{"formula": "La-doped polar orthorhombic Hf0.5Zr0.5O2 (Pca2₁) with La on 6.25% of cation sites and charge-compensating vacancies on 1.56% of O sites", "case": "(001) thin film, in-plane biaxial strain -2%, one Hf15Zr15La2O63 quasirandom supercell, homogeneous ferroelectric switching with the path passing through the tetragonal polymorph", "xc": "r2SCAN+rVV10", "remark": "this method missed its lab check; the tetragonal structure is distorted; real films switch at far lower fields", "homogeneous-switching coercive field from the path's steepest slope, forward [MV/cm]": 17.9, "backward intrinsic coercive field (maximum-slope estimate from the switching path) [MV/cm]": 10.3}
{"formula": "wurtzite Al0.67Sc0.33N alloyed with La at 8.33% of the cation sites", "case": "(0001) epitaxial film, biaxial strain of +2%, alloy modelled by one Al28Sc16La4N48 SQS, spatially uniform P reversal passing through hexagonal BN-like layers", "xc": "LDA", "remark": "the same calculation in r2SCAN+rVV10 missed its lab check; real films switch at far lower fields", "homogeneous-switching coercive field from the path's steepest slope, forward [MV/cm]": 16.8, "backward intrinsic coercive field (maximum-slope estimate from the switching path) [MV/cm]": 17.2}
{"formula": "Hf0.5Zr0.5O2:Te (Pca2₁, Te on 6.25% of cation sites)", "case": "unstressed, one Hf15Zr15Te2O64 SQS, uniform polarization inversion, polar → tetragonal → reversed polar", "xc": "r²SCAN", "remark": "the same calculation in r2SCAN+rVV10 missed its lab check; real films switch at far lower fields", "homogeneous-switching coercive field from the path's steepest slope, forward [MV/cm]": 21.3, "backward intrinsic coercive field (maximum-slope estimate from the switching path) [MV/cm]": 16.2}
{"formula": "Mg-doped polar orthorhombic ZrO2 (Pca2₁) with Mg on 3.12% of cation sites and charge-compensating vacancies on 1.56% of O sites", "case": "(001) film, +2% biaxial strain, Zr31MgO63 SQS cell, homogeneous polarization switching via Pbcm with O crossing the cation planes", "xc": "r²SCAN", "remark": "the same calculation in r2SCAN+rVV10 missed its lab check; real films switch at far lower fields", "homogeneous-switching coercive field from the path's steepest slope, forward [MV/cm]": 14.6, "backward intrinsic coercive field (maximum-slope estimate from the switching path) [MV/cm]": 14.6}
{"formula": "polar orthorhombic (Pca21) HfO2 with Ce on 6.25% of the cation sites", "case": "(111) film at +2% biaxial strain, one quasi-random Hf30Ce2O64 cell, uniform polarization reversal through the tetragonal structure", "xc": "r2SCAN+rVV10", "remark": "this method missed its lab check; real films switch at far lower fields", "homogeneous-switching coercive field from the path's steepest slope, forward [MV/cm]": 13.5, "backward intrinsic coercive field (maximum-slope estimate from the switching path) [MV/cm]": 13.0}
{"formula": "polar orthorhombic (Pca21) HfO2", "case": "(101)-oriented film under -3% epitaxial (biaxial) strain, coherent switching in which polar and spacer layers interchange", "xc": "LDA", "remark": "the same calculation in r2SCAN+rVV10 missed its lab check; real films switch at far lower fields", "homogeneous-switching coercive field from the path's steepest slope, forward [MV/cm]": 11.7, "backward intrinsic coercive field (maximum-slope estimate from the switching path) [MV/cm]": 11.7}
{"formula": "polar orthorhombic (Pca21) Hf0.5Zr0.5O2 with Nb on 12.5% of the cation sites and N on 6.25% of the anion sites", "case": "stress-free, one quasi-random Hf14Zr14Nb4O60N4 cell, uniform polarization reversal through the tetragonal structure", "xc": "LDA", "remark": "the same calculation in r2SCAN+rVV10 missed its lab check; the tetragonal structure is distorted; real films switch at far lower fields", "homogeneous-switching coercive field from the path's steepest slope, forward [MV/cm]": 13.9, "backward intrinsic coercive field (maximum-slope estimate from the switching path) [MV/cm]": 16.0}
{"formula": "Ba-doped polar orthorhombic HfO2 (Pca2₁) with Ba on 3.12% of cation sites and charge-compensating vacancies on 1.56% of O sites", "case": "(111) film, +2% biaxial strain, Hf31BaO63 SQS cell, homogeneous polarization switching via Pbcm with O crossing the cation planes", "xc": "r2SCAN+rVV10", "remark": "this method missed its lab check; real films switch at far lower fields", "homogeneous-switching coercive field from the path's steepest slope, forward [MV/cm]": 18.7, "backward intrinsic coercive field (maximum-slope estimate from the switching path) [MV/cm]": 17.0}
{"formula": "wurtzite Al0.67Sc0.33N alloyed with B at 8.33% of the cation sites", "case": "(0001) epitaxial film, biaxial strain of -1%, alloy modelled by one Al28Sc16B4N48 SQS, spatially uniform P reversal passing through hexagonal BN-like layers", "xc": "PBEsol", "remark": "the same calculation in r2SCAN+rVV10 missed its lab check; real films switch at far lower fields", "homogeneous-switching coercive field from the path's steepest slope, forward [MV/cm]": 18.9, "backward intrinsic coercive field (maximum-slope estimate from the switching path) [MV/cm]": 34.1}
{"formula": "ZrO2:Si (Pca2₁, Si on 6.25% of cation sites)", "case": "(001) film, -3% biaxial strain, Zr30Si2O64 SQS cell, homogeneous polarization switching via Pbcm with O crossing the cation planes", "xc": "LDA", "remark": "the same calculation in r2SCAN+rVV10 missed its lab check; real films switch at far lower fields", "homogeneous-switching coercive field from the path's steepest slope, forward [MV/cm]": 23.3, "backward intrinsic coercive field (maximum-slope estimate from the switching path) [MV/cm]": 21.7}
{"formula": "Y-doped polar orthorhombic Hf0.5Zr0.5O2 (Pca2₁) with Y on 6.25% of cation sites and charge-compensating vacancies on 1.56% of O sites", "case": "(001)-oriented film at -2% epitaxial strain, biaxial, one Hf15Zr15Y2O63 special quasirandom structure, uniform switching in which polar layers become spacers and vice versa", "xc": "LDA", "remark": "the same calculation in r2SCAN+rVV10 missed its lab check; real films switch at far lower fields", "homogeneous-switching coercive field from the path's steepest slope, forward [MV/cm]": 8.9, "backward intrinsic coercive field (maximum-slope estimate from the switching path) [MV/cm]": 6.8}
{"formula": "Pca2₁ ZrO2 with 6.25% Sc on cation sites and 3.12% F on anion sites", "case": "unstressed, one Zr30Sc2O62F2 SQS, uniform polarization inversion, polar → tetragonal → reversed polar", "xc": "LDA", "remark": "the same calculation in r2SCAN+rVV10 missed its lab check; real films switch at far lower fields", "homogeneous-switching coercive field from the path's steepest slope, forward [MV/cm]": 11.6, "backward intrinsic coercive field (maximum-slope estimate from the switching path) [MV/cm]": 10.1}